DFT results

gaseous SeH(OSiMe3)⁺, doublet, cation of: hydrido(trimethylsiloxo)selenium by ωB97X-D3(BJ) => selenium–hydrogen distance (centre to ligand) 1.483 Å, internuclear separation R(Se–O) 1.682 Å, bond angle ∠(H–Se–O) 95 deg